When Hf2ZrNbO8 (Pmm2, no. 25) (-1% uniaxial strain along [100]) is calculated with PET-OMAD-S (machine-learned potential), the energy relative to the unstrained cell is 0.919 meV/atom and the uniaxial stress, positive in tension is -2.681 GPa.

When ZrTi7N4 (Cm, no. 8) (-2% biaxial strain in the (001) plane) is calculated with GFN1-xTB (tight binding) (remark: doubtful: it relaxed to a cell whose proportions differ from the given one's by over 8%), the energy relative to the unstrained cell is 9.877 meV/atom and the mean in-plane stress, positive in tension is -7.223 GPa.

When Ba3SrZr2O8 (Amm2) (+3% uniaxial strain along [001]) is calculated with DFT (PBEsol), the energy relative to the unstrained cell is 7.051 meV/atom and the uniaxial stress, positive in tension is 4.621 GPa.

When Ba2PCl (R-3m, no. 166) (+1.5% biaxial strain in the (10-10) plane) is calculated with AM05, the energy relative to the unstrained cell is 2.578 meV/atom and the mean in-plane stress, positive in tension is 0.762 GPa.

When CaF2-type PtAl2 (+2% biaxial strain in the (001) plane) is calculated with MACE-MPA-0 (machine-learned potential), the energy relative to the unstrained cell is 5.471 meV/atom and the mean in-plane stress, positive in tension is 2.592 GPa.

When Co2SnSi (Imm2, no. 44) (-3% biaxial strain in the (100) plane, other dimensions held) is calculated with DFT (PBE) (remark: doubtful), the energy relative to the unstrained cell is 33.17 meV/atom.

When La2O3 (P6/mmm, no. 191) (-1% biaxial strain in the (0001) plane) is calculated with DFT (r2SCAN), the energy relative to the unstrained cell is 2.822 meV/atom and the mean in-plane stress, positive in tension is -1.767 GPa.

When a two-dimensional structure of SnSTe (-0.5% biaxial strain in its plane) is calculated with DFT (PBE), the energy relative to the unstrained cell is 0.574 meV/atom and the mean in-plane stress, positive in tension is -0.649 N/m.

We ran DFT (LDA) on tetragonal AgGaS2 (+2% biaxial strain in the (001) plane) and found that its energy relative to the unstrained cell is 3.419 meV/atom and its mean in-plane stress, positive in tension is 1.364 GPa.

We ran revPBE on SiSn (F-43m) (+1% uniaxial strain along [111]) and found that its energy relative to the unstrained cell is 0.918 meV/atom and its uniaxial stress, positive in tension is 1.022 GPa.

We ran DFT (PBE) on RbCaInP2 (P-4m2, no. 115) (-1.2% biaxial strain in the (001) plane) and found that its energy relative to the unstrained cell is 1.937 meV/atom and its mean in-plane stress, positive in tension is -0.743 GPa.

When NaAlSi (P4/nmm, no. 129) (+1.5% biaxial strain in the (001) plane) is calculated with PET-OMat-S (machine-learned potential), the energy relative to the unstrained cell is 2.627 meV/atom and the mean in-plane stress, positive in tension is 1.304 GPa.

When ScInO3 (R3c) (+1% biaxial strain in the (10-10) plane) is calculated with MACE-MPA-0 (machine-learned potential), the energy relative to the unstrained cell is 1.972 meV/atom and the mean in-plane stress, positive in tension is 2.482 GPa.

When Ta5Ge3 (I4/mcm, no. 140) (-0.5% biaxial strain in the (001) plane) is calculated with PET-OMAD-S (machine-learned potential), the energy relative to the unstrained cell is 0.877 meV/atom and the mean in-plane stress, positive in tension is -1.736 GPa.

When zinc-blende SiGe (+1% biaxial strain in the (001) plane, other dimensions held) is calculated with DFT (r2SCAN), the energy relative to the unstrained cell is 2.612 meV/atom and the mean in-plane stress, positive in tension is 1.922 GPa.

When Si4CSn3 (Pm, no. 6) (+3% uniaxial strain along [010], other dimensions held) is calculated with PET-MAD-S 1.6 (machine-learned potential), the energy relative to the unstrained cell is 6.753 meV/atom and the uniaxial stress, positive in tension is 3.217 GPa.

We ran PET-OMat-S (machine-learned potential) on Co3PtGeSi3 (R3, no. 146) (+1.5% biaxial strain in the (11-20) plane) and found that its energy relative to the unstrained cell is 4.694 meV/atom and its mean in-plane stress, positive in tension is 4.087 GPa.

We ran Tersoff (force field) on wurtzite ZnO (+1% uniaxial strain along [11-20]) and found that its energy relative to the unstrained cell is 0.352 meV/atom and its uniaxial stress, positive in tension is 0.773 GPa.

When CdHgZnSe3 (Imm2, no. 44) (-0.75% uniaxial strain along [100]) is calculated with DFT (PBE), the energy relative to the unstrained cell is 0.402 meV/atom and the uniaxial stress, positive in tension is -0.336 GPa.

When SiC (P3m1, no. 156) (+2.4% biaxial strain in the (10-10) plane, other dimensions held) is calculated with EDIP (force field), the energy relative to the unstrained cell is 20.54 meV/atom and the mean in-plane stress, positive in tension is 12.83 GPa.

When Na2Sr2CS (P-6, no. 174) (+3% uniaxial strain along [0001], other dimensions held) is calculated with SevenNet-l3i5+D3(BJ) (machine-learned potential), the energy relative to the unstrained cell is 3.997 meV/atom and the uniaxial stress, positive in tension is 1.953 GPa.

We ran DFT (PBEsol) on KLaHf2O6 (I-42m, no. 121) (+1.5% uniaxial strain along [001]) and found that its energy relative to the unstrained cell is 2.608 meV/atom and its uniaxial stress, positive in tension is 4.091 GPa.

When LaAgPb5 (P4/mmm, no. 123) (+0.75% biaxial strain in the (001) plane) is calculated with DFT (PBE) (remark: doubtful), the energy relative to the unstrained cell is 0.218 meV/atom.

When HfZr2O6 (C2, no. 5) (-3% uniaxial strain along [001], other dimensions held) is calculated with DFT (PBE), the energy relative to the unstrained cell is 3.462 meV/atom and the uniaxial stress, positive in tension is -0.940 GPa.